First-principles data

Li3Bi (lithium bismuthide) (Immm); r2SCAN meta-GGA; reciprocal of the direction-averaged inverse hole effective mass: 0.239 mₑ
RbNaZnS2 (rubidium sodium zinc sulfide) (C2/c), +3.6% shear strain between [010] and [100]; PET-OMat-S+D3(BJ) (machine-learned potential); elastic strain energy: 1.472 meV/atom; shear stress: 0.529 GPa
MoTa3Ge2C2 (P3m1); rev-vdW-DF2; computed electronic band gap: 0.00 eV
MgZn2S3 (P3m1), at 2 GPa; HSE06+BSE; refractive index n at 589 nm with electron-hole interaction: 2.465
ZnCdSn2P2As2 (C2), +2% uniaxial strain along [001]; GGA-PBEsol; lowest zone-center optical phonon frequency (negative if imaginary): 56.86 cm^-1
HfZr2C2 (R-3m); PET-MAD-S 1.6 (machine-learned potential); lowest zone-center optical phonon frequency (negative if imaginary): 127.3 cm^-1
RbLiCdO2 (rubidium lithium cadmium oxide) (C2/m); GGA-PBEsol; volume per atom: 16.0 A^3/atom
Sn2Sc6SiTe3 (C2/m), at 1 GPa; HSE06 hybrid DFT; electronic DOS in a window of about ±0.4 eV centered on the Fermi energy: 0.166 states/eV per atom
intermetallic TiNi2Pt2 (C2/m); optB88-vdW; electronic DOS in a window of about ±0.4 eV centered on the Fermi energy: 1.214 states/eV per atom
In2ScAlO6 (indium scandium aluminum oxide) (R-3); EV93; computed smallest valence-to-conduction band gap at the same k-point: 2.919 eV
Cu6Ge2S (P-62m); WC (remark: doubtful: it relaxed to a cell whose proportions differ from the given one's by over 8%); formation energy per atom: 0.07 eV per atom
Mn3PtAs (manganese platinum arsenide) (P-4m2); PBEsol+SOC; net magnetization: 0.00 μB/atom
BSF (Amm2); HSE06+D3; computed smallest valence-to-conduction band gap at the same k-point: 4.067 eV
CuBaBSe3 (C2/m); DD-r2SCANH; computed electronic band gap: 2.20 eV
SbPO4 (antimony phosphate) (Cmcm); HSE06+BSE; binding energy Eb of the lowest-energy direct exciton: 0.691 eV; EX (lowest bright state): 4.494 eV; refractive index n at 589 nm with electron-hole interaction: 2.102
Hf6NiGe2 (hafnium nickel germanide) (P-62m); PET-OMat-S (machine-learned potential); formation energy per atom: -0.52 eV per atom